First-principles data

Formula; Case; Method; Remark; Result
bond scission in CH₃C(CH)CH* yielding CH₂C(CH)CH* + H* on hexagonal MoSi₂(10-11) terminated by Si atoms; -; r2SCAN+rVV10//rev-vdW-DF2; the same calculation in rev-vdW-DF2 missed its lab check; activation energy (Ea) relative to the adsorbed reactant state 1.17 eV
the reaction Mo(CH2CHCHCH2)2* → Mo(CH2CHCHCH2)(CH2CHCHCH)* + H* on Mo(110); -; optB88-vdW//rev-vdW-DF2; "the same calculation in rev-vdW-DF2 missed its lab check; the barrier may be far too high, as the path may not begin at the reactant's lowest pose"; activation energy (Ea) relative to the adsorbed reactant state 0.95 eV
surface reaction SiHI_ads → SiH_ads + I_ads on CoSi(100), Co/Si termination; -; optB88-vdW//rev-vdW-DF2; "the same calculation in rev-vdW-DF2 missed its lab check; a bond is so stretched that an adsorbate may be little more than its pieces"; activation energy (Ea) relative to the adsorbed reactant state 0.18 eV
bond scission in CH₃OH* to give CH₃* and OH* on the N-terminated ε-TaN(10-11) slab; -; rev-vdW-DF2; this method missed its lab check; "activation energy (Ea) relative to the adsorbed reactant state 1.02 eV; transition-state energy relative to the gas-phase reactant -0.47 eV"
CH₃OH(ads) → CH₃O(ads) + H(ads) on Ru(0001) at a PhEt precoverage of 1.3 nm⁻²; 1.59 nm² cell, PhEt: ethylbenzene; r2SCAN+rVV10//rev-vdW-DF2; the same calculation in rev-vdW-DF2 missed its lab check on clean surfaces' barriers; "activation energy (Ea) relative to the adsorbed reactant state 0.60 eV; activation energy of the reverse reaction from the separately adsorbed products 1.29 eV"
reaction Ni(dmap)2* → Ni(CH3N(CH3)CH2C(CH3)O)(dmap)* + H* on Ni/Si-terminated NiSi(111); dmap: 1-dimethylamino-2-propoxide; optB88-vdW//rev-vdW-DF2; the same calculation in rev-vdW-DF2 missed its lab check; "activation energy (Ea) relative to the adsorbed reactant state 0.95 eV; transition-state energy relative to the gas-phase reactant -1.83 eV"
elementary step Ti(NH)F₄* → TiF₄* + NH* on TiN(100) with mixed N/Ti termination; -; r2SCAN+rVV10//rev-vdW-DF2; "the same calculation in rev-vdW-DF2 missed its lab check; the barrier may be too low, as DFT didn't follow the whole path"; activation energy (Ea) relative to the adsorbed reactant state 2.38 eV
the reaction SiH4* → SiH3* + H* on Si-terminated PtSi(011) (axes b < a < c); -; rev-vdW-DF2; this method missed its lab check; "activation energy (Ea) relative to the adsorbed reactant state 0.40 eV; transition-state energy relative to the gas-phase reactant 0.18 eV"
the reaction SiHCl2* → SiHCl* + Cl* on Si-terminated Mo5Si3(110); -; rev-vdW-DF2; this method missed its lab check; activation energy (Ea) relative to the adsorbed reactant state 0.85 eV
reaction CNH* → NH* + C* on Si-terminated C54-TiSi₂(111); -; r2SCAN+rVV10//rev-vdW-DF2; "the same calculation in rev-vdW-DF2 missed its lab check; the surface itself rearranges"; activation energy (Ea) relative to the adsorbed reactant state 0.57 eV
reaction TiCpCl* → Ti(Cp)* + Cl* on Si-terminated TiSi(210) (axes b < c < a); -; r2SCAN+rVV10//rev-vdW-DF2; "the same calculation in rev-vdW-DF2 missed its lab check; the top lies below the separated reactants or products"; activation energy (Ea) relative to the adsorbed reactant state 0.89 eV
reaction CO* → C* + O* on Al-terminated θ-CuAl2(001) precovered with 10.9 O per nm²; in-plane cell area 1.46 nm²; RPBE//rev-vdW-DF2; "the surface itself rearranges; the layer rearranges into a higher form than its reference, and a lower one may exist; an adsorbed state may be short-lived; the layer has a lower arrangement that the search missed; the saddle has no imaginary mode on a rigid slab; may include a further rebuilding of the surface; the saddle is mainly another motion than the bond's breaking"; activation energy (Ea) relative to the adsorbed reactant state 0.63 eV
amidinate ligand loss from Al(CH₃CH(CH₂)CH₃)(Me-amd)* to give Al(CH₃CH(CH₂)CH₃)* and Me-amd* on Al/Ni-terminated NiAl(110); Me-amd: N,N'-dimethylacetamidinate; r2SCAN+rVV10//rev-vdW-DF2; "the same calculation in rev-vdW-DF2 missed its lab check; the saddle has no imaginary mode on a rigid slab"; activation energy (Ea) relative to the adsorbed reactant state 0.55 eV
decomposition C₂H₂* → CHC* + H* over MnP-structured RhSi (011), Si termination, axes b < a < c; -; optB88-vdW//rev-vdW-DF2; the same calculation in rev-vdW-DF2 missed its lab check; "activation energy (Ea) relative to the adsorbed reactant state 1.38 eV; transition-state energy relative to the gas-phase reactant -0.75 eV"
loss of CH₃* from Al(CH₃)* to leave Al* on the Rh(211) facet; -; RPBE//rev-vdW-DF2; -; activation energy (Ea) relative to the adsorbed reactant state 0.55 eV
AlHBr* -> AlH* + Br* on γ-TiAl(110) with Al termination; -; rev-vdW-DF2; this method missed its lab check; activation energy (Ea) relative to the adsorbed reactant state 0.19 eV
the reaction CH3N(CH2)CHCHN(CH3)CH3* → CH3N(CH2)CHCHN(CH2)CH3* + H* on Ni-terminated δ-Ni2Si(100) (axes b < a < c); -; optB88-vdW//rev-vdW-DF2; the same calculation in rev-vdW-DF2 missed its lab check; activation energy (Ea) relative to the adsorbed reactant state 0.71 eV
Si₂Cl₆(ads) → 2 SiCl₃(ads) on CoSi₂(111) with Si termination; -; RPBE//rev-vdW-DF2; "only an estimate, as no saddle converged; the reactant is unbound in this method, so this means little"; activation energy (Ea) relative to the adsorbed reactant state 2.08 eV
reaction TaH2(Cp)* → TaH(Cp)* + H* on Si-terminated TaSi2(10-12); -; r2SCAN+rVV10//rev-vdW-DF2; "the same calculation in rev-vdW-DF2 missed its lab check; the surface itself rearranges"; activation energy (Ea) relative to the adsorbed reactant state 0.17 eV
HF_ads → F_ads + H_ads on Ti₅Si₃(0001), Si/Ti-terminated; -; rev-vdW-DF2; "this method missed its lab check; the program warned about an electronic state"; "activation energy (Ea) relative to the adsorbed reactant state 0.02 eV; transition-state energy relative to the gas-phase reactant -0.53 eV"
reaction Al(N(CH3)2)2(iPr-amd)* → Al(N(CH3)2)2* + iPr-amd* on Al/Co-terminated CoAl(110); iPr-amd: N,N'-diisopropylacetamidinate; rev-vdW-DF2; this method missed its lab check; "activation energy (Ea) relative to the adsorbed reactant state 0.16 eV; transition-state energy relative to the gas-phase reactant -1.82 eV"
elementary step CH₂CHCHCH₂O* + * → CH₂CHCHCH₂* + O* on Ir(211); -; RPBE//rev-vdW-DF2; -; activation energy (Ea) relative to the adsorbed reactant state 1.10 eV
reaction BC* → B* + C* on Al/Rh-terminated RhAl(110); -; r2SCAN+rVV10//rev-vdW-DF2; the same calculation in rev-vdW-DF2 missed its lab check; activation energy (Ea) relative to the adsorbed reactant state 1.54 eV
surface reaction Al(CH₃CH(CH₂)CH₃)Cl₂(ads) → AlCl₂(ads) + CH₃CH(CH₂)CH₃(ads) on the Al termination of Al₃Ta(110); -; RPBE//rev-vdW-DF2; -; "activation energy (Ea) relative to the adsorbed reactant state 0.52 eV; transition-state energy relative to the gas-phase reactant -0.44 eV"